r2SCAN meta-GGA predicts that the (11-20) GaZnAu6Ba2 surface in R-3m (film thickness 10.3 Å) has a surface formation energy of 0.63 J m⁻².
optB88-vdW predicts that the (010) IrY2Si surface in Amm2 (film thickness 10.3 Å) (remark: doubtful: it includes the strain energy of another functional's geometry) has a surface formation energy of 1.63 J m⁻².
HSE06 hybrid DFT predicts that the (110) ordered In0.5Ga0.5Sb surface in I-42d (film thickness 13.4 Å) has a surface formation energy of 0.48 J m⁻².
MACE-MPA-0 (machine-learned potential) gives the (0001) Zn3Mg4 surface in P6_3/m (film thickness 9.2 Å) a surface formation energy of 0.58 J m⁻².